the gas-phase dissociative electron attachment e⁻ + TMDSO → (CH3)2SiHOSi(CH3)2 + H⁻ (parent molecule: 1,1,3,3-tetramethyldisiloxane) was studied in r2SCAN-D4//ωB97X-D3(BJ) (remark: not checked against measurements), where its Eth (thermochemical, 0 K) equals 3.14 eV. the gas-phase dissociative electron attachment e⁻ + AsCl2(SMe) → AsCl2 + SMe⁻ was studied in PBE0-D3(BJ)//ωB97X-D3(BJ) (remark: not checked against measurements), where its Eth (thermochemical, 0 K) equals 0.78 eV. the gas-phase dissociative ionization e⁻ + HfEtCl → HfCl⁺ + C2H5 + 2 e⁻ was studied in ωB97M-V//ωB97X-D3(BJ) (remark: not checked against measurements; the spin-orbit correction may lower a closed shell slightly too much; spin-contaminated), where its Eth (thermochemical, 0 K) equals 9.89 eV. Within B2GP-PLYP-D3(BJ)//ωB97X-D3(BJ), the gas-phase dissociative electron attachment e⁻ + Fe(CO)3(NCMe) → Fe(CO)3⁻ + MeCN (NCMe: acetonitrile) (remark: not checked against measurements; spin-contaminated; a ground state's spin is unsure) is found to have an Eth (thermochemical, 0 K) of -0.59 eV. Within ωB97M-V//ωB97X-D3(BJ), the gas-phase ion-pair formation e⁻ + Hf(NMe2)2(OMe) → Hf(NMe2)2⁺ + OCH3⁻ + e⁻ (remark: not checked against measurements) is found to have an Eth (thermochemical, 0 K) of 9.24 eV. the gas-phase dissociative ionization e⁻ + AgCl(CNMe) → AgCl⁺ + CNMe + 2 e⁻ (CNMe: methyl isocyanide) was studied in r2SCAN-D4//ωB97X-D3(BJ) (remark: not checked against measurements), where its Eth (thermochemical, 0 K) equals 11.83 eV. the gas-phase dissociative electron attachment e⁻ + Co(MeCp)H → CoH⁻ + MeCp was studied in ωB97M-V//ωB97X-D3(BJ) (remark: not checked against measurements; a ground state's spin is unsure), where its Eth (thermochemical, 0 K) equals 2.61 eV. the gas-phase dissociative electron attachment e⁻ + BMeCl → BMe + Cl⁻ was studied in CCSD(T)//ωB97X-D3(BJ) (remark: not checked against measurements), where its Eth (thermochemical, 0 K) equals 0.40 eV. Within PBE0-D3(BJ)//ωB97X-D3(BJ), the gas-phase dissociative electron attachment e⁻ + TaF5(SMe2) → TaF5⁻ + Me2S (remark: not checked against measurements) is found to have an Eth (thermochemical, 0 K) of -0.14 eV. the gas-phase DI channel e⁻ + IrH2Cl → 2e⁻ + IrH2⁺ + Cl was studied in r2SCAN-D4//ωB97X-D3(BJ) (remark: not checked against measurements), where its Eth (thermochemical, 0 K) equals 12.35 eV. Within r2SCAN-D4//ωB97X-D3(BJ), the gas-phase dissociative electron attachment e⁻ + MoMeCl → MoMe⁻ + Cl (remark: not checked against measurements) is found to have an Eth (thermochemical, 0 K) of 3.69 eV. the electron-induced cleavage of a free MoF4(OH) molecule into neutral MoF4, the OH⁺ fragment ion and 2 outgoing electrons was studied in r2SCAN-D4//ωB97X-D3(BJ) (remark: not checked against measurements), where its Eth (thermochemical, 0 K) equals 16.59 eV. Within PBE0-D3(BJ)//ωB97X-D3(BJ), the gas-phase dissociative ionization e⁻ + Si(O)Me → SiO⁺ + CH3 + 2 e⁻ (remark: not checked against measurements) is found to have an Eth (thermochemical, 0 K) of 12.54 eV. the gas-phase dissociative electron attachment e⁻ + Si(NSi2H6) → Si⁻ + NSi2H6 was studied in B2GP-PLYP-D3(BJ)//ωB97X-D3(BJ) (remark: not checked against measurements), where its Eth (thermochemical, 0 K) equals 3.33 eV. the appearance of H⁺ from gaseous AsH2(NCO) under electron impact (co-products: AsH(NCO) + 2 e⁻) was studied in CCSD(T)//ωB97X-D3(BJ) (remark: not checked against measurements), where its Eth (thermochemical, 0 K) equals 16.54 eV. Within PBE0-D3(BJ)//ωB97X-D3(BJ), the appearance of O⁺ from gaseous AsO2 under electron impact (co-products: AsO + 2 e⁻) (remark: not checked against measurements) is found to have an Eth (thermochemical, 0 K) of 17.44 eV. the gas-phase dissociative ionization e⁻ + SeH(OMe) → Se(OMe)⁺ + H + 2 e⁻ was studied in CCSD(T)//ωB97X-D3(BJ) (remark: not checked against measurements), where its Eth (thermochemical, 0 K) equals 11.71 eV. Within ωB97M-V//ωB97X-D3(BJ), dissociative electron attachment to gas-phase SeHBr yielding SeBr⁻ + H (remark: not checked against measurements) is found to have an Eth (thermochemical, 0 K) of 0.54 eV. the gas-phase dissociative electron attachment e⁻ + Ir(acac)(cod) → Ir(cod) + acac⁻ (acac: acetylacetonato, cod: 1,5-cyclooctadiene) was studied in r2SCAN-D4//ωB97X-D3(BJ) (remark: not checked against measurements), where its Eth (thermochemical, 0 K) equals 2.44 eV. the gas-phase dissociative electron attachment e⁻ + ZnMe(nBu) → Zn(nBu)⁻ + CH3 was studied in ωB97M-V//ωB97X-D3(BJ) (remark: not checked against measurements), where its Eth (thermochemical, 0 K) equals 2.34 eV. Within r2SCAN-D4//ωB97X-D3(BJ), the gas-phase dissociative ionization e⁻ + Ge(iPr)Cl3 → Ge(iPr)Cl2⁺ + Cl + 2 e⁻ (remark: not checked against measurements) is found to have an Eth (thermochemical, 0 K) of 11.43 eV. Within ωB97M-V//ωB97X-D3(BJ), the gas-phase dissociative electron attachment e⁻ + TaF5(SMe2) → TaF4(SMe2)⁻ (as loosely held pieces) + F (remark: not checked against measurements) is found to have an Eth (thermochemical, 0 K) of 4.70 eV. the gas-phase dissociative ionization e⁻ + SiH3(NHtBu) → SiH2(NHtBu)⁺ + H + 2 e⁻ was studied in ωB97M-V//ωB97X-D3(BJ) (remark: not checked against measurements), where its Eth (thermochemical, 0 K) equals 9.95 eV. the gas-phase dissociative electron attachment e⁻ + imidazole → C3H3N2⁻ (SMILES C1=CN=C[N]1) + H was studied in ωB97M-V//ωB97X-D3(BJ) (remark: not checked against measurements), where its Eth (thermochemical, 0 K) equals 1.54 eV.